Computed values

We ran PBEsol+D3 on Ba2SrCu3As3 in R32, rhombohedral and found that its DOS near E_F (about ±0.4 eV) is 0.291 states/eV per atom.
When a neutral Te-on-Se antisite defect (Te_Se) (site 4 of 9) in HfPt4Se9Te in P3m1, trigonal (45 atoms per supercell) is calculated with r²SCAN, the DOS near E_F (about ±0.4 eV) is 0.215 states/eV per atom.
When the neutral N vacancy (V_N) (site 1 of 3) in Ta3W2N5 in P-6m2, hexagonal (40 atoms per supercell) is calculated with r2SCAN+SOC, the DOS near E_F (about ±0.4 eV) is 0.276 states/eV per atom.
When VMo2NbSe8 in P-6m2 is calculated with r2SCAN+D3(BJ) (remark: doubtful: the run may have ended in a false, metastable or unconverged electronic or spin state), the DOS near E_F (about ±0.4 eV) is 0.288 states/eV per atom and the spin polarisation in the vicinity of the Fermi level is -0.16 %.
We ran optB88-vdW on a neutral Pd vacancy (site 2 of 4) in Mg2TiPd9 in P4/mmm (48-atom cell) and found that its DOS near E_F (about ±0.4 eV) is 0.808 states/eV per atom.
When PtBi2Se in R-3m, rhombohedral is calculated with r²SCAN, the DOS near E_F (about ±0.4 eV) is 0.466 states/eV per atom.
We ran r2SCAN+rVV10 on La replacing Nb (La_Nb) in A15 Nb3Sn in Pm-3n, cubic (1-in-24 replacement) and found that its DOS near E_F (about ±0.4 eV) is 1.017 states/eV per atom.
When a neutral H interstitial in TaCo6Al in P-6m2 (24-atom cell) is calculated with AM05, the DOS near E_F (about ±0.4 eV) is 1.236 states/eV per atom, the spin polarisation in the vicinity of the Fermi level is -46.68 %, the net spin magnetic moment per cell is 15.88 Bohr magnetons and the largest local spin magnetic moment μ_spin is 1.036 Bohr magnetons.